Computed values

1. ZrSn3Se8 in P-3m1, -0.75% biaxial strain in the (0001) plane: rVV10 strain perpendicular to the (0001) plane 0.774 %
2. 19H-silicon carbide, (0001) plane strained biaxially by +2.4%: DFT-PBE strain perpendicular to the (0001) plane -0.428 %